## clean Cu(111), surface Cu atom (bonded to 9 Cu, and to Cl and Al of the adsorbate; 0.1 Å above the adsorbate-free surface's top heavy atom; one of 2 alike) beside intact adsorbed AlCl3, adsorption density 1.14 nm⁻²
PBEsol ΔSCF on r2SCAN+rVV10 geometries results
remark: its lab check passed, but had no case like this
copper 2p3/2 electron binding energy below the Fermi level after calibration against a single experimental peak: 932.72 eV
copper 2p3/2 core-electron binding energy shift (ΔCEBE) from the same level in the substrate: -0.09 eV